Calculated properties

Ga at the Σ13 (510)[001] symmetric tilt grain boundary in bcc Mo, one solute atom per 0.76 nm² by RPBE (remark: the same calculation in r2SCAN missed its lab check) → solute segregation energy to the lowest-energy site from a substitutional site in bulk Mo (negative if bound) -0.56 eV
short-circuited TaN(111)/Pca2_1-Hf₀.₅Zr₀.₅O₂(001)/TaN(111) heterostructure with each electrode terminated by its Ta plane, 8 cation planes thick, ordered alloy, rock-salt TaN strained to fit the film, abrupt single-domain model, polarization counted from cubic fluorite, with 1/2 H added for each outermost cation at its top interface by LDA on r²SCAN+rVV10 geometries (remark: not checked against measurements; an electrode reconstructed) → change in mean electron barrier of both interfaces on polarization reversal (P_up − P_down) -0.31 eV, net energy change on reversing the polarization from down to up -0.16 J m-2